Simulation summary

Crystal; Space group; Method; Result
KNaO; P4/nmm; HSE06; calculated band gap 3.95 eV
Rb₁₃S₂; R-3, #148; r²SCAN; "energy above competing phases 58 meV/atom; states at Fermi level 0.63 per eV per atom"
Ga₇As₅Se₂I₂; Imm2, #44; HSE06; calculated least direct gap 1.61 eV
α-gallium germanium telluride; -; r2SCAN+rVV10; "density-of-states mass of the electrons 0.54 mₑ; electron mass in the lightest direction 0.20 mₑ; electron mass in the heaviest direction 0.24 mₑ; electrons' distance to the next band at their edge 0.63 eV; density-of-states mass of the holes 0.36 mₑ; hole mass in the lightest direction 0.09 mₑ"